According to B2GP-PLYP-D3(BJ)//ωB97X-D3(BJ), the gas-phase dissociative ionization e⁻ + W(CO)4(NMe3) → W(CO)3(NMe3)⁺ + CO + 2 e⁻ (remark: not checked against measurements) has a minimum energy thermochemically required for the reaction at 0 K of 8.88 eV.
According to r2SCAN meta-GGA, an O atom (bonded to 2 In and 2 Zn; 3.91 Å from the defect) at interstitial H (charge +1; as a hydroxyl; nearest metals In at 2.6 Å, In at 2.7 Å, In at 3.0 Å, In at 3.1 Å and In at 3.1 Å) in amorphous In-Zn oxide (In:Zn = 2:1) (remark: such values missed their lab check; a learned potential made the glass; includes a lasting rearrangement of the glass) has a NQCC C_Q for ¹⁷O of -3.04 MHz and an asymmetry parameter of the nuclear quadrupole interaction of 0.33.
According to PBEsol on rescaled r2SCAN geometries (VASP), interstitial Na at the antiphase boundary on (110) in GaSb in F-43m (charge +1, relative to its lowest site in the bulk) (remark: not checked against measurements) has a site energy ΔE with a coordination shell of 3 Ga and 1 Sb, 1.1 Å from the central plane of the planar defect of 0.051 eV and a site energy ΔE with a coordination shell of 4 Ga and 6 Sb, 3.2 Å from the central plane of the planar defect of -0.048 eV.
According to r2SCAN on r2SCAN+rVV10 geometries, a surface Ni atom (bonded to 4 Si, and to I of the adsorbate; 0.1 Å above the adsorbate-free surface's top heavy atom; one of 2 alike) beside intact adsorbed SiI4 on bare, unpassivated NiSi(010) (space group No. 62, Pnma setting, b shortest) (coverage = 0.89/nm2) (remark: the thin slab distorts; the surface is metastable, as it has a lower form; partly dissociated, with a bond stretched by over 18%; at best metastable, as a reacted form is lower) has a ground-state partial charge on Ni from Bader analysis of -0.45 e, a QTAIM charge of Ni in the presence of the core hole, including the hole's charge of -0.06 e and an initial-state ΔBE(Ni 2p3/2) range across like atoms (max − min) of 0.07 eV.
According to r2SCAN meta-GGA, Au_B at the B core of the 30° Shockley partial dislocation in BAs (boron monoarsenide) in #216 (Burgers vector 1/6⟨112⟩, line along ⟨110⟩, glide plane (111), core structure: glide set, with its core atoms paired along the line, one defect per 13.5 Å of line) (remark: this method missed its lab check in Si; the clean dislocation would itself be charged) has an E$_{b}$ to the dislocation (E$_{b}$ > 0 attractive), E$_{F}$ at midgap, q$_{core}$ = 0, q$_{bulk}$ = -1 of 1.82 eV.
At the HSE06 hybrid DFT level, Ru-for-N substitution in a suspended h-BN monolayer (remark: such sites, shapes and spins missed their lab check) shows a net spin polarization N_↑ − N_↓ in the +1 charge state of 2 μB, a shortest Ru–B interatomic distance at charge +1 of 2.01 angstrom, a Bader net charge on ruthenium in charge state +1 of -0.15 e, a net spin polarization N_↑ − N_↓ in the 0 charge state of 1 μB, a shortest Ru–B interatomic distance at charge 0 of 1.98 angstrom and a Bader net charge on ruthenium in charge state 0 of -0.46 e.
According to ωB97X-D3(BJ), the homogeneous gas-phase protolytic reaction between WH$_{3}$(O)Cl and H$_{2}$ producing WH$_{4}$(O) and HCl has a ΔS of reaction at 1 bar and 298 K of 27.4 J/(mol K) and a zero-point energy correction to the reaction enthalpy of 2.7 kJ mol⁻¹.
According to DFT-LDA, a bilayer of GaSe-type Ga2SeTe (Te-Ga-Ga-Se from the bottom) on ZrSe2 in AbC AbbA stacking (sites lettered from the bottom, anions in capitals, strained to a common lattice) (remark: not checked against measurements; rough, as the gap is nearly or fully closed) has a valence band edge referenced to the upper vacuum level of -5.192 eV and an E$_{CBM}$ − E$_{vac}$ (top side) of -5.249 eV.